Simulation summary

Calculations on rock-salt NaCl (Fm$\bar{3}$m) (keeping the AgCl lattice) with GGA-PBEsol yield a mean distance to the nearest neighbour of 2.725 Å and a mean distance from the Na site to its 6 nearest neighbours of 2.725 Å.